First-principles data

Calculations on Tl2Se (I422) with r2SCAN+rVV10 yield a net magnetic moment of 0.00 μB/atom.
With r2SCAN+rVV10, we obtain for cubic NaHgSbSe3 (P2_13) a net magnetic moment of 0.00 μB/atom.
With PBE, we obtain for orthorhombic Ac3Ga (Cmcm) a net magnetic moment of 0.00 μB/atom.
With r2SCAN+rVV10, we obtain for BaMgAs2O7 (P21/c) a net magnetic moment of 0.00 μB/atom.
Calculations on orthorhombic Na2CuAlAs2 (Ibam) with r2SCAN yield a net magnetic moment of 0.00 μB/atom.
Calculations on YbInGa (P63mc) with r2SCAN yield a net magnetic moment of 0.00 μB/atom.
Calculations on monoclinic Hg3PClF5 (Cm) with r2SCAN+rVV10 yield a net magnetic moment of 0.00 μB/atom.
With r2SCAN, we obtain for cubic CaCd2In (Fm-3m) a net magnetic moment of 0.00 μB/atom.